| compound | symmetry | case | theory | remark | electron effective mass [m₀] |
|---|---|---|---|---|---|
| Ba₂H₃NO₆ | P6̄2m | [0001] axis strained uniaxially by +2% | DFT-PBEsol | doubtful | 3.43 |